amorphous SiO2 with 4.1 OH per 100 Å² of surface, reaction O-H* + Ru(chd)(CO)3 → O-Ru(CO)3(chd·H)* (Ru(chd)(CO)3 = tricarbonyl(1,3-cyclohexadiene)ruthenium) at a full inhibitor layer of butylphosphonic acid (bound by BuPO3H2 + OH* → PC4H10O3* + H2O; 3.4 per nm²), less one molecule per cell,, A = 1.45 nm², P = 10 Pa by transition-state theory on ωB97M-V//r2SCAN+rVV10 (remark: not checked against measurements; one patch of a glass that a learned potential made; the product can fall back, so it assumes a further step that takes 1 s; the slab has a lower form; with estimated vibrations) -> log10 of the net rate per site in s⁻¹, ignoring competing reactions (150 °C) -22.9, log10 of the net rate per site in s⁻¹, ignoring competing reactions (250 °C) -19.3, log10 of the net rate per site in s⁻¹, ignoring competing reactions (350 °C) -18.5
clean W(110), reaction [I]* + HfCl4 → Cl* + [I]HfCl3* at a full inhibitor layer of iodoethane (bound by EtI → C2H4* + I* + ½ H2; 2.7 per nm²), less one molecule per cell,, A = 1.48 nm², P = 10 Pa by transition-state theory on rev-vdW-DF2//r2SCAN+rVV10 (remark: not checked against measurements; the product can fall back, so it assumes a further step that takes 1 s; the reference layer relaxed to a lower form; with estimated vibrations) -> log10 of the net rate per site in s⁻¹, ignoring competing reactions (150 °C) 3.5, log10 of the net rate per site in s⁻¹, ignoring competing reactions (250 °C) 2.9, log10 of the net rate per site in s⁻¹, ignoring competing reactions (350 °C) 1.4
TiN(111), with a full layer of O in the places of the next N, and H on one O in three, carrying the product of O-H* + MoO2Cl2 → O-MoO2Cl* + HCl, reaction MoO2Cl* + H2 → MoHO2* + HCl, A = 0.93 nm², P = 10 Pa by transition-state theory on optB88-vdW//r2SCAN+rVV10 (remark: not checked against measurements; a structure isn't fully relaxed; includes a surface proton's move; with estimated vibrations) -> log10 of the net rate per site in s⁻¹, ignoring competing reactions (150 °C) -17.1, log10 of the net rate per site in s⁻¹, ignoring competing reactions (250 °C) -13.3, log10 of the net rate per site in s⁻¹, ignoring competing reactions (350 °C) -10.7, log10 of the net rate per site in s⁻¹, ignoring competing reactions (450 °C) -8.8
clean Ru(0001), reaction C3H8ClSi* + H2 → SiMe3Cl + H* at a full inhibitor layer of chlorotrimethylsilane (bound by SiMe3Cl → SiC3H8Cl* + ½ H2; 1.9 per nm²), A = 1.57 nm², P = 10 Pa by transition-state theory on rev-vdW-DF2//r2SCAN+rVV10 (remark: r2SCAN+rVV10 missed its lab check on layers' densities and losses; a barrierless path may exist; a higher saddle may lie on the way; some of the layer's molecules broke further as it was packed; the loss may only thin the layer; the reference surface relaxed to a lower form; the surface rearranged as it relaxed) -> log10 of the net rate per site in s⁻¹, ignoring competing reactions (150 °C) -1.6, log10 of the net rate per site in s⁻¹, ignoring competing reactions (250 °C) -0.6, log10 of the net rate per site in s⁻¹, ignoring competing reactions (350 °C) 0.0, log10 of the net rate per site in s⁻¹, ignoring competing reactions (450 °C) 0.5